Calculated properties

Fe<sub>4</sub>Pt<sub>5</sub>Ni intermetallic (P4/mmm) / EAM (force field) / lowest optical phonon at the zone centre (negative if imaginary) 41.11 cm⁻¹
PtNi<sub>4</sub>CuAl<sub>4</sub> intermetallic (Amm2) / PET-OMat-S (machine-learned potential) / lowest optical phonon at the zone centre (negative if imaginary) 80.31 cm⁻¹
zirconium ruthenium oxide (Zr<sub>3</sub>RuO) (Cmcm) / r2SCAN / lowest optical phonon at the zone centre (negative if imaginary) 70.90 cm⁻¹
Ag<sub>2</sub>In<sub>2</sub>GeO<sub>6</sub> (C2/m) / SevenNet-0 (machine-learned potential) / lowest optical phonon at the zone centre (negative if imaginary) 46.62 cm⁻¹
Cd<sub>3</sub>ZnSe<sub>3</sub>Te (Cm) / PET-OMat-S (machine-learned potential) / lowest optical phonon at the zone centre (negative if imaginary) 30.86 cm⁻¹
ScPtAgZn intermetallic (F-43m) / PBEsol / lowest optical phonon at the zone centre (negative if imaginary) 88.79 cm⁻¹
Ir2InO6 (P-31m) / PBEsol (remark: doubtful) / lowest optical phonon at the zone centre (negative if imaginary) 75.03 cm⁻¹
Li<sub>4</sub>BaBi<sub>2</sub> intermetallic (R-3m) / PET-OMat-S (machine-learned potential) / lowest optical phonon at the zone centre (negative if imaginary) 45.15 cm⁻¹
CaPS<sub>3</sub> (C2/m) / rev-vdW-DF2 / lowest optical phonon at the zone centre (negative if imaginary) -41.99 cm⁻¹
calcium iridium oxide (CaIrO<sub>4</sub>) (P2<sub>1</sub>/c) / MACE-MPA-0 (machine-learned potential) / lowest optical phonon at the zone centre (negative if imaginary) -53.01 cm⁻¹
MgScNi intermetallic (P4/mmm) / SevenNet-0 (machine-learned potential) (remark: doubtful: it relaxed to a cell whose proportions differ from the given one's by over 8%) / lowest optical phonon at the zone centre (negative if imaginary) 77.18 cm⁻¹
SrGa<sub>5</sub> intermetallic (P6/mmm) / PBEsol / lowest optical phonon at the zone centre (negative if imaginary) 66.07 cm⁻¹
Ru2Co3Ni2 (Cm) / PBEsol / lowest optical phonon at the zone centre (negative if imaginary) 160.5 cm⁻¹
Sc<sub>4</sub>BBrCl<sub>4</sub> (C2/m) / PET-OMAD-S (machine-learned potential) / lowest optical phonon at the zone centre (negative if imaginary) 64.08 cm⁻¹
Mg<sub>2</sub>NiCu intermetallic (Fm-3m) / EAM (force field) / lowest optical phonon at the zone centre (negative if imaginary) 140.8 cm⁻¹
SrPtAl<sub>2</sub> intermetallic (R-3m) / PBEsol / lowest optical phonon at the zone centre (negative if imaginary) 73.01 cm⁻¹
La<sub>6</sub>Ag<sub>2</sub>Zn intermetallic (P-3m1) / PET-MAD-S 1.6 (machine-learned potential) / lowest optical phonon at the zone centre (negative if imaginary) 27.88 cm⁻¹
barium tantalum oxide (Ba<sub>2</sub>TaO<sub>4</sub>) (I4/mmm) / SevenNet-0 (machine-learned potential) / lowest optical phonon at the zone centre (negative if imaginary) 76.23 cm⁻¹
MoCo3Ni4 (I4/mmm) / EAM (force field) / lowest optical phonon at the zone centre (negative if imaginary) 136.6 cm⁻¹
Au<sub>8</sub>Ag<sub>3</sub>In<sub>2</sub> intermetallic (Cmmm) / SevenNet-0 (machine-learned potential) / lowest optical phonon at the zone centre (negative if imaginary) 33.10 cm⁻¹
Sc2PtSn (P4/mmm) / PET-OMAD-S (machine-learned potential) / lowest optical phonon at the zone centre (negative if imaginary) 70.35 cm⁻¹
MgSc<sub>6</sub>Cu<sub>5</sub> intermetallic (Cmmm) / PBEsol / lowest optical phonon at the zone centre (negative if imaginary) 46.18 cm⁻¹
scandium bismuth telluride (Sc<sub>5</sub>Bi<sub>4</sub>Te) (I4/m) / PBEsol / lowest optical phonon at the zone centre (negative if imaginary) 45.43 cm⁻¹
CdHg2Se2Te (Cmc21) / Stillinger-Weber (force field) / lowest optical phonon at the zone centre (negative if imaginary) 47.74 cm⁻¹